DFT results

Crystal  Symmetry  System  Theory  Result  lab value
ScNbN2 (scandium niobium nitride)  #194  -  PBEsol  mean atomic volume 10.6 Å³/atom  -
Ta3B2C2  #187  -  r2SCAN  K_0 328 GPa  -
LiSiAsTe  Pca21  -  HSE06  theoretical energy band gap 2.01 eV  -
Li2Hg  P6/mmm  -  r2SCAN  density 6.95 g cm⁻³; E_hull (compound itself excluded from the hull) 42 meV atom⁻¹; cohesive energy of the solid 1.49 eV per atom; density of states at the Fermi energy 0.36 per eV per atom  -
Sc4RuCl6 (scandium ruthenium chloride)  #55  -  r2SCAN+rVV10  density 2.98 g cm⁻³; E_hull (compound itself excluded from the hull) 41 meV atom⁻¹; cohesive energy of the solid 4.82 eV per atom  -
dysprosium oxychloride  #166  -  r2SCAN  K_0 29 GPa  -
LiBe2BO4  #62  neutral O vacancy  r2SCAN  change in total cell magnetization due to one vacancy 0.00 Bohr magnetons  -
orthorhombic Ba2TiO4  Pnma  -  HSE06  theoretical lowest direct bandgap 5.74 eV; bandgap calculated with spin–orbit coupling (SOC) 5.75 eV; density 5.16 g cm⁻³; E_hull (compound itself excluded from the hull) 12 meV atom⁻¹  Ba2TiO4 (P21/c): density 5.3 g/cm³ (pycnometric)
TlBi6FeGe4Te18  #164  -  r2SCAN+rVV10  mean atomic volume 35.4 Å³/atom  -
Ag5Ga6O12 (silver gallium oxide)  #164  -  r2SCAN  shear modulus 39 GPa; modulus of elasticity 108 GPa  -
Ba3La2Bi3 intermetallic  #193  (10-11) surface plane  r2SCAN+rVV10  E_surf 0.69 J m⁻²  -
Ba3(PO4)2  R-3m  -  r2SCAN  formation energy -3.15 eV per atom  formation enthalpy -998 kcal/mol (298 K)
BaCaMgMoO6  R3  (0001) surface  r2SCAN  E_surf 1.11 J m⁻²  -
CaY6ZrCON6  #123  -  r2SCAN+rVV10  E_hull (compound itself excluded from the hull) 40 meV atom⁻¹; density of states at the Fermi energy 0.03 per eV per atom  -
MgUHf22O24N16(010) surface  #6  -  r2SCAN  E_surf 1.27 J m⁻²  -
ruthenium(II) bromide  #164  -  optB86b-vdW  formation energy -0.07 eV per atom  -